Calculated properties

NaBi$_{2}$NbO$_{6}$ (010) surface (space group No. 14), 12.1 Å slab by GAM (remark: doubtful: it includes the strain energy of another functional's geometry) -> γ$_{surf}$ 0.29 J/m2
La$_{3}$Ni$_{2}$Ge$_{2}$ (100) surface (space group No. 71), 6.4 Å slab by HSE06 (remark: doubtful: it includes the strain energy of another functional's geometry) -> γ$_{surf}$ 1.10 J/m2
GaAl$_{2}$PSb$_{2}$ (010) surface (space group No. 8), 10.5 Å slab by HSE06 -> γ$_{surf}$ 0.64 J/m2
In$_{3}$GaPAs$_{3}$ (010) surface (space group No. 8), 10.5 Å slab by PET-OMat-S (machine-learned potential) -> γ$_{surf}$ 0.47 J/m2
strontium sulfite (SrSO$_{3}$) (space group No. 11), (010) slab, 10.5 Å slab by MACE-MPA-0+D3(BJ) (machine-learned potential) -> γ$_{surf}$ 0.74 J/m2
K$_{2}$MgGeS$_{4}$ (100) surface (space group No. 5), 7.1 Å slab by rMS-RPBEl (remark: doubtful: it includes the strain energy of another functional's geometry) -> γ$_{surf}$ 0.06 J/m2
InAl4P2As3 (space group Imm2), (100) surface, 4.0 Å film by r2SCAN -> γ$_{surf}$ 0.67 J/m2
BaInTeO$_{6}$ (11$\bar{2}$0) surface (space group No. 149), 8.2 Å slab by PBEsol -> γ$_{surf}$ 0.95 J/m2
Pd$_{6}$CuAl$_{2}$ (001) surface (space group No. 69), 12.1 Å slab by r2SCAN+D3(BJ) -> γ$_{surf}$ 2.10 J/m2
TaPt (space group P4/nmm), (110) surface, 14.2 Å film by HSE12s (remark: doubtful: it includes the strain energy of another functional's geometry) -> γ$_{surf}$ 2.30 J/m2
Ca5Mg4Al (space group P4/mmm), (101) surface, 7.6 Å film by PBEsol -> γ$_{surf}$ 0.77 J/m2
HfZr$_{2}$Zn$_{3}$ (110) surface (space group No. 123), 9.3 Å slab by AM05 (remark: doubtful: it includes the strain energy of another functional's geometry) -> γ$_{surf}$ 2.16 J/m2